DFT results

| Crystal | Space group | Method | Tungsten 5d occupation number per atom | Centre of gravity of the occupied W 5d states with respect to the Fermi energy [eV] | Cobalt 3d occupation number per atom | Centre of gravity of the occupied Co 3d states with respect to the Fermi energy [eV] | Phosphorus 3p occupation number per atom | Centre of gravity of the occupied P 3p states with respect to the Fermi energy [eV] |
|---|---|---|---|---|---|---|---|---|
| Co1 P3 W2 | C2/m | r2SCAN | 5.2 | -3.57 | 7.9 | -2.26 | 3.5 | -4.90 |